First-principles data

| compound | space group | case | method | remark | result |
|---|---|---|---|---|---|
| Cu(P(CH3)3)Cp adsorbed on Al-terminated θ-CuAl2(001) precovered with 21.9 Cu per nm² | - | A = 1.83 nm² | RPBE//rev-vdW-DF2 | the same calculation in rev-vdW-DF2 missed its lab check on clean surfaces; the layer has a lower arrangement that the search missed; the layer is metastable | formation energy (against Cu(P(CH3)3)Cp(g)) -0.81 eV; change in adsorption energy relative to the clean surface (positive = weaker binding) -0.34 eV |
| amorphous Ga2O3 | - | O atom (bonded to 3 Ga; 4.00 Å from the defect) at an O vacancy holding one H (charge -1; as H on metal; the missing O was bonded to 3 Ga; nearest metals Ga at 1.4 Å, Ga at 1.7 Å, Ga at 2.1 Å, Ga at 3.1 Å and Ga at 3.5 Å) | HSE06 on r²SCAN geometries | such values missed their lab check; a learned potential made the glass; metals trap two of the electrons | ¹⁷O quadrupole coupling constant (C_Q) 5.60 MHz |
| pristine (111) facet of Al | - | ordered monolayer of the carboxylic acid C12H24O3 (R-COOH → RCOO* + ½ H2, R = 11-hydroxyundecyl), 4.15 molecules/nm², 2 per cell | rev-vdW-DF2 | not checked against measurements; a thicker slab binds a little more weakly | monolayer formation energy per molecule from the uncoated substrate and the vapor (negative values favorable) -2.69 eV; ΔE_rxn per unit area (vs uncoated surface + gas, negative if exothermic) -11.2 eV/nm² |
| antipolar o-ZrO2 (Pbca) with 6.25% La cation substitution compensated by 1.56% vacancies on the O sublattice | - | epitaxially strained to the (111) plane of the polar phase at 0% biaxial strain, in its own lowest-energy orientation, single Zr30La2O63 SQS | r2SCAN | not checked against measurements | energy above the polar Pca2_1 film -2.8 meV per formula unit |
| (101) surface of α-cristobalite SiO2 with 4.9 Q³ silanols/nm² | - | band of the symmetric Hf-N stretch of N bonded to two C and Hf (mixed with the rock of CH3 bonded to N; symmetric N-C stretch of CH3 bonded to N; one mode per cell) at the reacting site after the step Zn-O-H* + Hf(NMe2)4 → Zn-O-Hf(NMe2)3* + HNMe2 (earlier: ZnMe2 binds at O-H and loses Me as CH4, then H2O replaces the grafted group's Me with OH, releasing CH4), simulation cell of 1.6 nm² | r²SCAN+rVV10 | such values missed their lab check in r2SCAN+rVV10; the product may have lower forms | harmonic frequency 536 cm⁻¹; vibrational wavenumber in the harmonic approximation with hydrogen exchanged for deuterium 474 cm⁻¹ |
| monoclinic HfO2 | P21/c | Mg on Hf's site next to S on O's site, charge -1, spin 1/2, on the O site with 3 Hf at a mean 2.08 Å, about C1 symmetry | r²SCAN on HSE06 geometries | this charge is never the stable one | total net spin on hafnium atoms 0.04 electrons; total net spin on magnesium atoms 0.01 electrons; total net spin on oxygen atoms 0.47 electrons; total net spin on sulfur atoms 0.48 electrons |
| Zn2SiO4 in non-crystalline form | - | reaction Si-O + HCl → Si-Cl + H-O of one molecule with one Si-O bond, one 1.63 Å Si–O bond chosen for a low transition state, attacked Si bonded to 4 O, leaving O bonded to 1 Si and 2 Zn at 98° and 110° to the bond, in the product | r²SCAN+rVV10 | a learned potential made the glass; other bonds change too; the molecule splits at another bond first | distance of the departing oxygen atom from the attacked silicon atom 2.73 Å; r(Si_attacked–Cl_molecule) 2.14 Å; distance between the Cl of the molecule and the transferred H 3.70 Å; O(leaving)–H(transferred) distance 0.97 Å |
| ZrCp2Cl adsorbed on Si-terminated ZrSi2(021) (axes c < a < b) | - | - | RPBE//rev-vdW-DF2 | the same calculation in rev-vdW-DF2 missed its lab check | ΔE_f [Zr(s), CH4(g), HCl(g), H2(g) reference] 9.75 eV |
| binding of the H3SiO4⁻ anion to [Co(H3SiO4)(H2O)5]²⁺ yielding [Co(H3SiO4)2(H2O)4]⁺ + H2O in water | - | ligand, in any protonation state: silicate | LC-ωPBE-D3(BJ)/SMD//B3LYP-D4 with no outer waters | the same calculation in ωB97M-V/SMD missed its lab check; the method's mean absolute error on like measurements is 10.4 log units | log10 of the complex formation constant at 25 °C 17.6 |
| amorphous ternary oxide containing gallium and zinc in a mole ratio of 2 to 1 | - | O atom (bonded to 1 Ga and 3 Zn at 1.90 to 2.03 Å), pristine, quenched model 6 | r²SCAN with semicore states | such values missed their lab check; a learned potential made the glass | ¹⁷O quadrupole coupling constant (C_Q) -3.23 MHz |
| Si0.5Ge0.5(100)-(2×1) with one H per dimer atom plus 3.3 additional O per nm² | - | recoil ejection of SiH from the surface, one trajectory at 0 K in a 1.22 nm² cell, SiH recoiling as a unit along the outward normal with 15.58 eV, having 1 Si-Ge and 2 Si-O bonds to the surface and its Si 1.36 Å under the highest atom | r²SCAN molecular dynamics | - | magnetic moment enclosed by the atom-centred spheres of the SiH at a simulation time of 5.35 fs 0.00 μB; magnetic moment enclosed by the atom-centred spheres of the SiH at a simulation time of 11.46 fs 0.00 μB; magnetic moment enclosed by the atom-centred spheres of the SiH at a simulation time of 17.97 fs 0.00 μB; magnetic moment enclosed by the atom-centred spheres of the SiH at a simulation time of 26.84 fs 0.01 μB; magnetic moment enclosed by the atom-centred spheres of the SiH at a simulation time of 37.93 fs 0.01 μB; magnetic moment enclosed by the atom-centred spheres of the SiH at a simulation time of 49.78 fs 0.14 μB |
| amorphous indium gallium zinc oxide with an atomic ratio of In:Ga:Zn = 4:1:1 | - | O atom (bonded to 2 In and 2 Ga; 3.47 Å from the defect) at interstitial H (charge -1; as a hydroxyl; nearest metals In at 2.6 Å, In at 2.7 Å, In at 2.7 Å, In at 3.0 Å and In at 3.1 Å) | r2SCAN | not checked against measurements; a learned potential made the glass; it may ionize in a larger cell; metals trap two of the electrons, and in HSE06 such forms are almost never as stable as charge +1; without the cell's charged background, about 0.2 eV higher per unit of positive charge; with the core hole its sign may differ | initial-state O 1s binding energy relative to the average for oxygen in the defect-free film 0.15 eV; initial-state ΔBE(O 1s) vs. the same atom without the defect 0.00 eV |
| step CH3CH2I* → CH2CH2I* + H* on hfac-precovered Ir(111) (1.9 hfac/nm²) | - | 1.61 nm² cell, hfac: hexafluoroacetylacetonate | RPBE//rev-vdW-DF2 | - | reverse E_a relative to isolated adsorbed products 0.65 eV |
| Sc_Al–V_N complex at the 180° (21-30) domain wall in wurtzite AlN | - | IDB* domain wall, kink-to-kink distance 2½ cells, step carried by the kinks already present, charge +1, two-site defect at (0.333, 0.667, 0) and (-0.333, 0.333, 0) of the nonpolar parent unit cell, planar defect density of 1 per 123 Å² of wall | r²SCAN on r²SCAN+rVV10 geometries | not checked against measurements | activation energy for motion of an equal area of pristine domain wall 1.519 eV |
| am-In2O3 | - | In atom (neighbours O at 2.12, 2.14, 2.18, 2.21, 2.22 and 2.29 Å; nearest metal In at 3.00 Å; 4.63 Å from the defect) at an O vacancy with one H 3.3 Å away (charge 0; as H on metal; the missing O was bonded to 3 In; the metals nearest to the vacant site are In at 1.6 Å, In at 2.1 Å, In at 2.4 Å, In at 3.1 Å and In at 3.8 Å) | HSE06 on r²SCAN geometries | not checked against measurements; a learned potential made the glass; this method's Ga and In couplings were 30 to 70% too small in two measured radicals; the isotropic part lacks core polarization; this form is never the stable one in HSE06 | isotropic hyperfine parameter a for In-115 85.0 MHz; principal ¹¹⁵In hyperfine coupling constant of least magnitude 80.0 MHz; ¹¹⁵In hyperfine coupling tensor principal component (intermediate in magnitude) 81.0 MHz; principal ¹¹⁵In hyperfine coupling constant of greatest magnitude 95.0 MHz |
| Y-doped Σ5 (001) twist grain boundary in fcc Cu | - | solute concentration at the boundary of 1 atom/0.64 nm² | PBEsol | only its sign in r2SCAN was checked against measurements | free-surface minus interface segregation energy per solute atom (Rice-Wang, negative = embrittling), with the most stable site on either fracture surface -0.69 eV |
| the aqueous cleavage of the Hf-O bond of Hf(OH)3-OY(OH)2(H2O) (a cluster model of doped or mixed HfO2) by H2O2 (keeping its O-O bond) | - | 3 further explicit waters, etchant at 1 mol/L, a path on which the metal first binds the new group | ωB97M-V/SMD//B3LYP-D4 | this method missed its lab check; includes the metal's uptake of water; the metal may hold too few waters; forms with a further bridge, which can be much lower, were left out | Gibbs free energy of the reactant complex relative to the separated reactants at 25 °C -106.3 kJ mol⁻¹; Gibbs energy of activation for TS1 measured from the separated reactants (Hf-O formation and H transfer, 25 °C) -91.2 kJ mol⁻¹; free-energy difference at 25 °C (first intermediate, with the bond intact and a non-water entering group attached to the metal, minus separated reactants) -131.1 kJ mol⁻¹; relative Gibbs energy of TS2 (2 H transfers, 25 °C, separated reactants = 0) -113.0 kJ mol⁻¹; ΔG of the second intermediate vs. separated reactants (bond intact, new ligand other than H2O on the metal, 25 °C) -137.8 kJ mol⁻¹; ΔG‡ for Hf-O bond cleavage via TS3 measured from the separated reactants at 25 °C -76.5 kJ mol⁻¹ |
| HCOOH* → CHOH* + O* on acac-precovered Mo(321) (1.8 acac/nm²) | - | 1.67 nm² cell, acac: acetylacetonate | RPBE//rev-vdW-DF2 | the layer has a lower arrangement that the search missed | activation barrier relative to the adsorbed reactant 1.01 eV; reverse E_a relative to isolated adsorbed products 2.02 eV |
| am-InGaZnO4 | - | O atom (neighbours Zn at 1.94 Å (which has 3 O), Ga at 1.97 Å (5 O), Zn at 2.10 Å (5 O), In at 2.20 Å (6 O); 3.04 Å from the defect) at an O vacancy with one H 3.5 Å away (charge 0; as H on metal; the missing O was bonded to 1 In, 1 Ga and 2 Zn; the metals nearest to the vacant site are Zn at 1.6 Å, Ga at 2.1 Å, Zn at 2.2 Å, Zn at 2.2 Å and Zn at 3.6 Å) | LAK on r²SCAN geometries | a learned potential made the glass; this form is never the stable one in HSE06 | integrated s spin density within the atom's PAW sphere 0.002 electrons; p-orbital spin population in the atom's PAW sphere 0.036 electrons |
| Co diffusion along the (11-23)[1-100] symmetric tilt grain boundary in hcp Ru | - | - | PBEsol | the same calculation in r2SCAN missed its lab check | E_a along [1-100], with any defect formation energy included 1.72 eV |
| (100) crystal plane of beta-phase ZrF4, as a surface | - | ligand transfer F* + CH3COCl → Cl* + CH3COF, which hands Cl to a top Zr atom (originally bonded to 6 F), cell area 1.54 nm² | ωB97M-V//r²SCAN+rVV10 | r2SCAN+rVV10 missed its lab check on barriers; a higher saddle may lie on the way; a lower path may exist | intrinsic barrier from the adsorbed state 1.01 eV; energy of the transition state relative to the isolated reactants -0.34 eV; reverse activation energy from an intermediate 0.16 eV; overall activation energy with desorption included, taken as the largest climb from any state to a later one 1.40 eV |
| hexagonal La2O3 | P-3m1 | Ti on La's site, net spin 1 μB at charge +2 and 0 μB at charge +1 | HISS | the host itself traps this carrier about as well; this method missed its lab check | double donor level (2+/+) above E_v 1.13 eV; double donor level (2+/+) below E_c 4.76 eV |
| SiO2 on Si0.75Ge0.25(110) strained to Si | - | Si dangling bond (backed by three Si, a centre of the Pb family) near the interface, 0.7 Å into the Si0.75Ge0.25 from interface 2, total charge 0, reaction: Si• + H2O → Si-OH + H | r²SCAN + transition-state theory with a kT/h prefactor | one path at one site in one model; the bonds that change differ from those named; the released atom ends up bonded, not free; the products have a lower arrangement; not checked against measurements | log10 k_−1 (k_−1 in s⁻¹, reverse step, ZPE-corrected) at 125 °C 5.9; log10 k_−1 (k_−1 in s⁻¹, reverse step, ZPE-corrected) at 400 °C 9.0 |
| polar o-Hf0.5Zr0.5O2 co-doped with cation-site Y (12.5%) and anion-site F (6.25%) | - | fully relaxed, single Hf14Zr14Y4O60F4 SQS | HSE06 on r²SCAN+rVV10 geometries | not checked against measurements | computed energy band gap (counting any defect levels) 5.72 eV |